gas-phase dissociative ionization e⁻ + EtCOOH → CH3CHC(O)OH⁺ + H + 2 e⁻, parent molecule: propionic acid by B2GP-PLYP-D3(BJ)//ωB97X-D3(BJ) (remark: this method's mean absolute error is over its lab check's limit) -> thermodynamic threshold (T = 0 K) 12.37 eV
Si(111) with a monolayer of F in on-top sites (one per top-layer Si), recoil ejection of SiF from the surface, COM kick to SiF along the outward normal, 3 Si-Si bonds to slab, group's Si at depth 1.61 Å from topmost atom, A_cell = 1.15 nm², T = 0 K by r²SCAN (remark: this method missed its lab check on differences between elements' cohesive energies) -> unrelaxed binding energy of SiF (cost of removal as a neutral unit, all atoms fixed) 6.08 eV
β-Si3N4 in P6_3/m, #176, complex formed by a Ge substitutional on Si and O at an interstitial site, charge -1, spin 1/2, about C1 symmetry, nucleus: O with 1 Si at 1.76 Å, part of the defect and with the most spin by HSE (remark: this charge is never the stable one) -> principal component of A(¹⁷O) with the smallest absolute value 75.8 MHz, ¹⁷O principal hyperfine coupling constant (middle by magnitude) 77.0 MHz, largest-magnitude principal value of the ¹⁷O hyperfine tensor -282 MHz, core-polarisation term of the isotropic ¹⁷O HFCC 103 MHz
polar orthorhombic (Pca21) Hf0.5Zr0.5O2 with Sc on 6.25% of the cation sites and compensating vacancies on 1.56% of the O sites, (111) film at -2% biaxial strain, one quasi-random Hf15Zr15Sc2O63 cell, uniform polarization reversal with the polar and spacer layers swapping roles by LDA (remark: not checked against measurements) -> ferroelectric switching energy barrier 47.0 meV per formula unit, end-point energy difference of the switching path (final minus initial) at fixed dopant arrangement 19.9 meV per formula unit, c-axis spontaneous polarization, half the polarization change on switching 56.9 μC/cm²
the reaction CH2CHC* → CHCHC* + H* on Al-terminated RuAl(100) by harmonic transition-state theory on rev-vdW-DF2 (remark: this method missed its lab check on barriers) -> 200 °C forward rate constant, log10(k/s⁻¹) 1.2, 300 °C forward rate constant, log10(k/s⁻¹) 3.3, 400 °C forward rate constant, log10(k/s⁻¹) 4.7, base-10 logarithm of the per-site reverse rate constant in s⁻¹ at 300 °C and unit coverages 6.3
isolated Co⁰–La⁰ atom pair, lowest electronic state found, head-on collision, vs. center-of-mass energy by scalar-relativistic ωB97M-V (remark: not checked against measurements) -> minimum approach distance at an energy of 1 eV 1.645 Å, minimum approach distance at an energy of 3 eV 1.580 Å, minimum approach distance at an energy of 10 eV 1.449 Å, minimum approach distance at an energy of 30 eV 1.276 Å, minimum approach distance at an energy of 100 eV 1.055 Å, minimum approach distance at an energy of 300 eV 0.852 Å
niccolite (NiAs) by GGA-PBEsol (remark: not checked against measurements; the lattice has imaginary phonons at 295 K in one or more functionals) -> total Fermi surface area, summed over both spins 38.2 Å⁻², Fermi velocity averaged over the Fermi surface 7.03 ×10⁵ m/s, density of states at the Fermi level 0.560 states/(eV atom)
Au adatom on Al/Au-terminated fluorite AuAl2(110), ideal bulk termination by r2SCAN + transition-state theory with r2SCAN vibrations (remark: this method missed its lab check on pure metals' adatoms; may depend on the cell's size; this ideal face wouldn't be stable in equilibrium) -> log₁₀(D∥ / cm² s⁻¹) of the defect at 300 °C, parallel to [-110] -8.9